## Si: the Si(001) surface with 1 As, 1 P and 3 H added, structure 3fa70d
PBEsol results
total energy change from the initial state: -3.87 eV

## Ru: the Ru(0001) surface with 2 Cl and 1 Cu added, and 1 Ru removed, structure 3ee14e
PBEsol results
total energy change from the initial state: -0.35 eV

## GaN: the GaN(10−10) surface with 1 Mg and 1 O added, structure 585f33
PBEsol results
total energy change from the initial state: 0.16 eV

## Al2O3: α-Al2O3 with 1 Hf, 2 O and 1 H added, and 1 Al removed, in charge state +2, structure ebc574
PBEsol results
total energy change from the initial state: -0.75 eV

## HfO2: monoclinic HfO2 with 1 C, 1 N and 1 H added, and 1 O removed, structure 05b69b
PBEsol results
total energy change from the initial state: -1.20 eV

## ZrO2: monoclinic ZrO2 with 1 N, 1 Ti and 1 H added, and 1 Zr removed, in charge state −2, structure 2b59d2
PBEsol results
total energy change from the initial state: -2.17 eV

## MoS2: monolayer MoS2 with 1 Mo and 2 S removed, structure f53725
PBEsol results
total energy change from the initial state: 1.57 eV

## SiO2: α-quartz with 3 C added, structure 5b93e0
DFT (r2SCAN) results
total energy change from the initial state: -1.36 eV

## SiC: 4H-SiC with 1 B, 2 C and 1 N added, and 1 Si removed, in charge state +1, structure 069fa0
PBEsol results
total energy change from the initial state: -3.49 eV

## MgO: MgO with 1 B, 1 O and 2 H added, and 2 Mg removed, in charge state −1, structure aa66d3
PBEsol results
total energy change from the initial state: -0.16 eV

## AlN: AlN with 5 N added, in charge state +2, structure 29309c
PBEsol results
total energy change from the initial state: 5.65 eV

## InSe: monolayer InSe with 2 O added and 1 Se removed, structure b00c99
PBEsol results
total energy change from the initial state: -1.20 eV